Computed values

1. NiB4 (R-3m, no. 166), (11-20) surface plane, 8.7 Å film: HSE12s work function 5.23 eV
2. MgIr4, (110) thin film, about 13 Å thick ({210} on the underlying cubic axes): MS-PBEl work function 5.05 eV
3. MnAu2Ga (Fm-3m), (110) surface, 6.7 Å film: r²SCAN work function 4.58 eV
4. Pd2Au2Cu (C2/m, no. 12), (1 1 0) surface plane, 14.1 Å film: HISS work function 4.94 eV
5. Y2Ir3Ga (P6_3/mmc, no. 194), (10-10) surface plane, 14.2 Å film: GAM work function 3.37 eV
6. Eu2O2S (P-3m1), (10-11) surface, 5.9 Å film: PBEsol work function 2.57 eV
7. SrIr4Ga2Ge4, (001) film, about 9 Å thick (on the ordered crystal's own axes), with Pb for the outermost Ge: PBEsol work function 4.27 eV
8. LaY3In2 (Pmc2_1, no. 26), (1 1 0) surface plane, 9.3 Å film: BEEF-vdW work function 3.65 eV
9. Co4PdNi (P-6m2, no. 187), (11-20) surface plane, 5.1 Å film: PBEsol work function 4.56 eV
10. 2H-gold, (11-20) surface plane, 5.7 Å film: HSE03 work function 4.97 eV; vs experimental value: Au (phase not stated): work function 5.1 eV (measured in UHV)
11. Hf2Pt3Pd, (110) thin film, about 7 Å thick, with Rh for the outermost Pd: HSE06 work function 4.55 eV
12. Mg8ScPt6 (R-3, no. 148), (10-11) surface plane, 12.3 Å film: optB88-vdW work function 3.85 eV